Computed values

Crystal, Functional, Remark, Result
adsorbed Rh monomer at a type-B step (triangular microfacet) on Au(111), RPBE, "the same calculation in r2SCAN+rVV10 missed its lab check on barriers; the adatom is metastable, as it's lower once it enters or rearranges the surface; functionals disagree on its spin", diffusion barrier for hops on the terrace above the step 0.159 eV
adsorbed Pd monomer at a type-B step (triangular microfacet) on Ag(111), DFT (PBEsol), the same calculation in r2SCAN+rVV10 missed its lab check on barriers, "diffusion barrier for hops on the terrace above the step 0.058 eV; E_d for hopping along the lower side of the step edge 0.445 eV; barrier for adatom descent by rolling over the step edge, from the upper-edge site 0.707 eV; ESB for a descending hop (descent transition state relative to terrace transition state) 0.637 eV; exchange barrier for interlayer transport down the step, measured from the upper-edge site 0.074 eV; Schwoebel barrier for exchange at the step edge (descent saddle less terrace saddle) 0.004 eV"
adsorbed Co monomer at a type-B step (triangular microfacet) on Ti(0001), RPBE, the same calculation in r2SCAN+rVV10 missed its lab check on barriers, "diffusion barrier for hops on the terrace above the step 0.173 eV; E_d for hopping along the lower side of the step edge 0.114 eV; barrier for adatom descent by rolling over the step edge, from the upper-edge site 1.345 eV; ESB for a descending hop (descent transition state relative to terrace transition state) 1.098 eV; exchange barrier for interlayer transport down the step, measured from the upper-edge site 0.315 eV; Schwoebel barrier for exchange at the step edge (descent saddle less terrace saddle) 0.067 eV"
lone Co adatom at a square-microfaceted A step on Ir(111), RPBE, the same calculation in r2SCAN+rVV10 missed its lab check on barriers, "diffusion barrier for hops on the terrace above the step 0.207 eV; E_d for hopping along the lower side of the step edge 0.837 eV; barrier for adatom descent by rolling over the step edge, from the upper-edge site 0.312 eV; ESB for a descending hop (descent transition state relative to terrace transition state) -0.015 eV; exchange barrier for interlayer transport down the step, measured from the upper-edge site 0.834 eV; Schwoebel barrier for exchange at the step edge (descent saddle less terrace saddle) 0.507 eV"
lone Mn adatom at a square-microfaceted A step on Rh(111), DFT (PBEsol), the same calculation in r2SCAN+rVV10 missed its lab check on barriers, "diffusion barrier for hops on the terrace above the step 0.139 eV; E_d for hopping along the lower side of the step edge 0.480 eV; barrier for adatom descent by rolling over the step edge, from the upper-edge site 0.498 eV; ESB for a descending hop (descent transition state relative to terrace transition state) 0.514 eV; exchange barrier for interlayer transport down the step, measured from the upper-edge site 0.614 eV; Schwoebel barrier for exchange at the step edge (descent saddle less terrace saddle) 0.630 eV"
adsorbed Fe monomer at a type-B step (triangular microfacet) on Pt(111), DFT (PBEsol), the same calculation in r2SCAN+rVV10 missed its lab check on barriers, "diffusion barrier for hops on the terrace above the step 0.245 eV; E_d for hopping along the lower side of the step edge 0.379 eV; barrier for adatom descent by rolling over the step edge, from the upper-edge site 0.558 eV; ESB for a descending hop (descent transition state relative to terrace transition state) 0.366 eV; exchange barrier for interlayer transport down the step, measured from the upper-edge site 0.443 eV; Schwoebel barrier for exchange at the step edge (descent saddle less terrace saddle) 0.251 eV"
a single Cr adatom at a close-packed step of Cu(100), DFT (PBEsol), the same calculation in r2SCAN+rVV10 missed its lab check on barriers, "diffusion barrier for hops on the terrace above the step 0.445 eV; E_d for hopping along the lower side of the step edge 0.282 eV; barrier for adatom descent by rolling over the step edge, from the upper-edge site 0.811 eV; ESB for a descending hop (descent transition state relative to terrace transition state) 0.439 eV; exchange barrier for interlayer transport down the step, measured from the upper-edge site 0.590 eV; Schwoebel barrier for exchange at the step edge (descent saddle less terrace saddle) 0.219 eV"
a single Sn adatom at an A step (with a square microfacet) of Os(0001), r2SCAN+rVV10, this method missed its lab check on barriers, "diffusion barrier for hops on the terrace above the step 0.124 eV; E_d for hopping along the lower side of the step edge 0.629 eV; barrier for adatom descent by rolling over the step edge, from the upper-edge site 0.065 eV; ESB for a descending hop (descent transition state relative to terrace transition state) 0.093 eV"
single Nb adatom at a close-packed step of Mo(110), DFT (PBEsol), the same calculation in r2SCAN+rVV10 missed its lab check on barriers, "diffusion barrier for hops on the terrace above the step 0.489 eV; E_d for hopping along the lower side of the step edge 0.570 eV; barrier for adatom descent by rolling over the step edge, from the upper-edge site 1.545 eV; ESB for a descending hop (descent transition state relative to terrace transition state) 1.445 eV; exchange barrier for interlayer transport down the step, measured from the upper-edge site 0.646 eV; Schwoebel barrier for exchange at the step edge (descent saddle less terrace saddle) 0.546 eV"
single Mg adatom at a close-packed step of V(110), DFT (PBEsol), the same calculation in r2SCAN+rVV10 missed its lab check on barriers; the search for paths was incomplete; a saddle lies slightly off the traced path, "diffusion barrier for hops on the terrace above the step 0.044 eV; E_d for hopping along the lower side of the step edge 0.087 eV; barrier for adatom descent by rolling over the step edge, from the upper-edge site 0.613 eV; ESB for a descending hop (descent transition state relative to terrace transition state) 0.719 eV; exchange barrier for interlayer transport down the step, measured from the upper-edge site 0.804 eV; Schwoebel barrier for exchange at the step edge (descent saddle less terrace saddle) 0.911 eV"